Simulation summary

CaYSn6 in P4/mmm
functional: DFT (r2SCAN)
states at the Fermi level per eV per atom of its element (Ca 3d): 0.20
states at the Fermi level per eV per atom of its element (Y 4d): 0.47
states at the Fermi level per eV per atom of its element (Sn 5s): 0.068
states at the Fermi level per eV per atom of its element (Sn 5p): 0.32

ThGeS in I4/mmm
functional: DFT (r2SCAN)
states at the Fermi level per eV per atom of its element (Th 6d): 0.18
states at the Fermi level per eV per atom of its element (Th 5f): 0.16
states at the Fermi level per eV per atom of its element (Ge 4s): 0.041
states at the Fermi level per eV per atom of its element (Ge 4p): 0.22
states at the Fermi level per eV per atom of its element (S 3p): 0.025

PtGe2 in P-1
functional: DFT (r2SCAN)
states at the Fermi level per eV per atom of its element (Pt 5d): 0.19
states at the Fermi level per eV per atom of its element (Ge 4s): 0.061
states at the Fermi level per eV per atom of its element (Ge 4p): 0.22

NbFeP in Pnma
functional: DFT (r2SCAN)
states at the Fermi level per eV per atom of its element (Nb 4d): 0.29
states at the Fermi level per eV per atom of its element (Fe 3d): 0.42
states at the Fermi level per eV per atom of its element (P 3p): 0.024

Cs4IrH6 in R-3c
functional: r²SCAN+rVV10
states at the Fermi level per eV per atom of its element (Ir 5d): 0.038
states at the Fermi level per eV per atom of its element (H 1s): 0.025

Mg6InBi5 in P-1
functional: r²SCAN+rVV10
states at the Fermi level per eV per atom of its element (In 5s): 0.048
states at the Fermi level per eV per atom of its element (In 5p): 0.78
states at the Fermi level per eV per atom of its element (Bi 6s): 0.014
states at the Fermi level per eV per atom of its element (Bi 6p): 0.46

TaFeP2 in Pnma
functional: DFT (r2SCAN)
states at the Fermi level per eV per atom of its element (Ta 5d): 0.45
states at the Fermi level per eV per atom of its element (Fe 3d): 0.85
states at the Fermi level per eV per atom of its element (P 3p): 0.11

Mg5ZrPd6 in Immm
functional: DFT (r2SCAN)
states at the Fermi level per eV per atom of its element (Zr 4d): 1.06
states at the Fermi level per eV per atom of its element (Pd 4d): 0.19

Co5Zn in C2/m
functional: DFT (r2SCAN)
states at the Fermi level per eV per atom of its element (Co 3d): 0.60
states at the Fermi level per eV per atom of its element (Zn 3d): 0.012

La4C2Se in R-3m
functional: r²SCAN+rVV10
states at the Fermi level per eV per atom of its element (La 5d): 0.67
states at the Fermi level per eV per atom of its element (La 4f): 0.055
states at the Fermi level per eV per atom of its element (C 2p): 0.14
states at the Fermi level per eV per atom of its element (Se 4p): 0.077

VCr2Mn in I4/mmm
functional: DFT (r2SCAN)
states at the Fermi level per eV per atom of its element (V 3d): 0.15
states at the Fermi level per eV per atom of its element (Cr 3d): 0.10
states at the Fermi level per eV per atom of its element (Mn 3d): 0.13

SrAlSi in P63/mmc
functional: DFT (r2SCAN)
states at the Fermi level per eV per atom of its element (Sr 4d): 0.64
states at the Fermi level per eV per atom of its element (Al 3p): 0.28
states at the Fermi level per eV per atom of its element (Si 3p): 0.17

Pt3Si in P21/m
functional: DFT (r2SCAN)
states at the Fermi level per eV per atom of its element (Pt 5d): 0.30
states at the Fermi level per eV per atom of its element (Si 3p): 0.20

Ni2MnSi in P4/mmm
functional: DFT (r2SCAN)
states at the Fermi level per eV per atom of its element (Ni 3d): 0.39
states at the Fermi level per eV per atom of its element (Mn 3d): 0.42
states at the Fermi level per eV per atom of its element (Si 3p): 0.30

Rh2ZnIn in P4/mmm
functional: DFT (r2SCAN)
states at the Fermi level per eV per atom of its element (Rh 4d): 0.50
states at the Fermi level per eV per atom of its element (Zn 3d): 0.013
states at the Fermi level per eV per atom of its element (In 5s): 0.018
states at the Fermi level per eV per atom of its element (In 5p): 0.12

BaSc2Bi2S in P4/mmm
functional: r²SCAN+rVV10
states at the Fermi level per eV per atom of its element (Ba 5d): 0.24
states at the Fermi level per eV per atom of its element (Sc 3d): 0.70
states at the Fermi level per eV per atom of its element (Bi 6s): 0.021
states at the Fermi level per eV per atom of its element (Bi 6p): 0.20
states at the Fermi level per eV per atom of its element (S 3p): 0.047

NdFe4P12 in Im-3
functional: DFT (r2SCAN)
states at the Fermi level per eV per atom of its element (Nd 5d): 0.063
states at the Fermi level per eV per atom of its element (Fe 3d): 0.72
states at the Fermi level per eV per atom of its element (P 3p): 0.24

Sr3Ca2YTe6 in C2/m
functional: r²SCAN+rVV10
states at the Fermi level per eV per atom of its element (Sr 4d): 0.28
states at the Fermi level per eV per atom of its element (Ca 3d): 0.18
states at the Fermi level per eV per atom of its element (Y 4d): 1.17
states at the Fermi level per eV per atom of its element (Te 5s): 0.001
states at the Fermi level per eV per atom of its element (Te 5p): 0.030

Ca3Ni2In5 in P4/mbm
functional: DFT (r2SCAN)
states at the Fermi level per eV per atom of its element (Ca 3d): 0.30
states at the Fermi level per eV per atom of its element (Ni 3d): 0.59
states at the Fermi level per eV per atom of its element (In 5s): 0.042
states at the Fermi level per eV per atom of its element (In 5p): 0.41

rock-salt InAs in Fm-3m
functional: DFT (r2SCAN)
states at the Fermi level per eV per atom of its element (In 5s): 0.090
states at the Fermi level per eV per atom of its element (In 5p): 0.12
states at the Fermi level per eV per atom of its element (As 4s): 0.021
states at the Fermi level per eV per atom of its element (As 4p): 0.91

CaGa2Bi in P4/mmm
functional: DFT (r2SCAN)
states at the Fermi level per eV per atom of its element (Ca 3d): 0.28
states at the Fermi level per eV per atom of its element (Ga 4s): 0.13
states at the Fermi level per eV per atom of its element (Ga 4p): 0.37
states at the Fermi level per eV per atom of its element (Bi 6s): 0.036
states at the Fermi level per eV per atom of its element (Bi 6p): 0.33

NbNiRh in Amm2
functional: DFT (r2SCAN)
states at the Fermi level per eV per atom of its element (Nb 4d): 0.71
states at the Fermi level per eV per atom of its element (Ni 3d): 0.34
states at the Fermi level per eV per atom of its element (Rh 4d): 0.31

SrPdPt2Ge2 in P-3m1
functional: DFT (r2SCAN)
states at the Fermi level per eV per atom of its element (Sr 4d): 0.33
states at the Fermi level per eV per atom of its element (Pd 4d): 0.31
states at the Fermi level per eV per atom of its element (Pt 5d): 0.30
states at the Fermi level per eV per atom of its element (Ge 4s): 0.047
states at the Fermi level per eV per atom of its element (Ge 4p): 0.42

Ni2ZnGe2 in P-3m1
functional: DFT (r2SCAN)
states at the Fermi level per eV per atom of its element (Ni 3d): 0.26
states at the Fermi level per eV per atom of its element (Zn 3d): 0.007
states at the Fermi level per eV per atom of its element (Ge 4s): 0.022
states at the Fermi level per eV per atom of its element (Ge 4p): 0.21

CrRh9Ir2 in P4/mmm
functional: DFT (r2SCAN)
states at the Fermi level per eV per atom of its element (Cr 3d): 0.88
states at the Fermi level per eV per atom of its element (Rh 4d): 0.97
states at the Fermi level per eV per atom of its element (Ir 5d): 1.11

LaPtCuGa2 in P4/nmm
functional: DFT (r2SCAN)
states at the Fermi level per eV per atom of its element (La 5d): 0.99
states at the Fermi level per eV per atom of its element (La 4f): 0.10
states at the Fermi level per eV per atom of its element (Pt 5d): 0.29
states at the Fermi level per eV per atom of its element (Cu 3d): 0.15
states at the Fermi level per eV per atom of its element (Ga 4s): 0.051
states at the Fermi level per eV per atom of its element (Ga 4p): 0.64

MgZrMo in P4/nmm
functional: DFT (r2SCAN)
states at the Fermi level per eV per atom of its element (Zr 4d): 1.12
states at the Fermi level per eV per atom of its element (Mo 4d): 0.52

Ca2Cu7Al3 in P2/m
functional: DFT (r2SCAN)
states at the Fermi level per eV per atom of its element (Ca 3d): 0.47
states at the Fermi level per eV per atom of its element (Cu 3d): 0.11
states at the Fermi level per eV per atom of its element (Al 3p): 0.65

HfZr2Ru5Si2 in P4/mbm
functional: DFT (r2SCAN)
states at the Fermi level per eV per atom of its element (Hf 5d): 0.063
states at the Fermi level per eV per atom of its element (Zr 4d): 0.19
states at the Fermi level per eV per atom of its element (Ru 4d): 0.22
states at the Fermi level per eV per atom of its element (Si 3p): 0.068

Ti3MoPd2 in Cmmm
functional: DFT (r2SCAN)
states at the Fermi level per eV per atom of its element (Ti 3d): 1.19
states at the Fermi level per eV per atom of its element (Mo 4d): 0.29
states at the Fermi level per eV per atom of its element (Pd 4d): 0.35

Cu5AlSi2 in Pbam
functional: DFT (r2SCAN)
states at the Fermi level per eV per atom of its element (Cu 3d): 0.097
states at the Fermi level per eV per atom of its element (Al 3p): 0.18
states at the Fermi level per eV per atom of its element (Si 3p): 0.37

Ba2GaSnSe5 in Cmc21
functional: r²SCAN+rVV10
states at the Fermi level per eV per atom of its element (Ba 5d): 0.11
states at the Fermi level per eV per atom of its element (Ga 4s): 0.028
states at the Fermi level per eV per atom of its element (Ga 4p): 0.035
states at the Fermi level per eV per atom of its element (Sn 5s): 0.77
states at the Fermi level per eV per atom of its element (Sn 5p): 0.093
states at the Fermi level per eV per atom of its element (Se 4p): 0.28